Br3ClPu in Imma was studied in r²SCAN+rVV10, where its a-axis electron effective mass equals 4.0 m₀, its electron m* (∥ b) equals 9.7 m₀ and its electron m* (∥ c) equals 12 m₀.

Within DFT (r2SCAN), La4Pd12Ge in Im-3m is found to have an Im ε_inter at ħω = 3 eV of 18 and an Im ε_inter at ħω = 5 eV of 9.4.

Within r²SCAN+rVV10, CoSe5Ta2 in Cmcm is found to have a density of states at the Fermi level of 0.24 per eV per atom.

NbMo4Ir5 in P4/mmm was studied in DFT (r2SCAN), where its Mo–Ir nearest-neighbor distance equals 2.71 angstrom and its d_NN(Nb–Nb) equals 2.77 angstrom.

PdCu6Zn in P-6m2 was studied in DFT (r2SCAN), where its average atomic basin volume of palladium from Bader analysis equals 15.6 Å^3, its average atomic basin volume of copper from Bader analysis equals 11.6 Å^3 and its average atomic basin volume of zinc from Bader analysis equals 11.9 Å^3.

C22H12S4 in C2/c was studied in r²SCAN + SOC, where its spin splitting ΔE_VB equals 0.00 meV, its k-linear spin-splitting coefficient of the valence band equals 0.00 eV Å, its conduction-band spin splitting Δ_c equals 0.00 meV and its conduction-band spin-splitting coefficient α equals 0.00 eV Å.

Within DFT (r2SCAN), Rh5TiZn2 in I4/mmm is found to have a Drude plasma energy ħΩ_p of 4.01 eV, a √⟨v_F²⟩ of 4.29 ×10⁵ m/s, a ρ_0 × λ of 14.1 ×10⁻¹⁶ Ω m², a smallest principal plasma frequency of 3.54 eV, a maximum Drude plasma frequency of 4.23 eV and a resistivity–mean free path product along the best axis of 13.2 ×10⁻¹⁶ Ω m².

Within DFT (r2SCAN), margarosanite (Ca2O9PbSi3) is found to have a bulk elastic modulus of 71 GPa.